Calculated properties

formula, space group, system, functional, result
HfSeTe, No. 156, -, hybrid DFT (HSE06), calculated minimum direct band gap 1.318 eV
BaBiSe2F, No. 129, -, MS2, calculated minimum direct band gap 0.701 eV
Y2Ga4ScAlN8, Amm2, -, DD-r²SCANH, calculated minimum direct band gap 3.378 eV; 50th-percentile optical transition energy 7.678 eV
Pb3GeS3Se, R3m, on the lattice of Pb3SnS3Se, DFT (PBEsol), calculated minimum direct band gap 0.300 eV